First-principles data

formula, case, functional, number of gauche defects in the chains [per cell], average number of bonds anchoring the adsorbate to the surface [per molecule], average adsorbate–substrate bond length d(O–Ti) [Å]
"bare tetragonal SrTiO3(001), TiO2-ended", "ordered monolayer of the sulfonic acid C4H10O3S (R-SO3H → RSO3* + H*, R = butyl, H* on a surface anion), 3.3 molecules per nm², 1 per cell", rev-vdW-DF2, 0, 2, 2.05